Simulation summary

tetragonal SnZn2HgS4 [No. 111]
functional: rev-vdW-DF2
heat of formation: -0.49 eV/atom

monoclinic Fe3Si4 [No. 12]
functional: r2SCAN
remark: doubtful: it includes the strain energy of another functional's geometry
heat of formation: -0.04 eV/atom

tetragonal Mg4ScRh5 [No. 123]
functional: r2SCAN+SOC
remark: doubtful: it includes the strain energy of another functional's geometry
heat of formation: -0.61 eV/atom

tetragonal CuNiO2 [No. 98]
functional: HSE06
heat of formation: -0.79 eV/atom

Fe4PdPtB4 [P4/m]
functional: WC
remark: doubtful: it includes the strain energy of another functional's geometry
heat of formation: -0.16 eV/atom

monoclinic Au4Ag4GaSn [No. 5]
functional: r2SCAN
heat of formation: -0.05 eV/atom

cubic molybdenum dioxide [No. 225]
functional: LDA
remark: doubtful: it includes the strain energy of another functional's geometry
heat of formation: -1.96 eV/atom
lab value: MoO2 (P21/c): formation enthalpy -588.9 kJ/mol (298 K)

monoclinic Ru2Rh2Co5Pt [No. 12]
functional: MACE-MPA-0 (machine-learned potential)
heat of formation: 0.10 eV/atom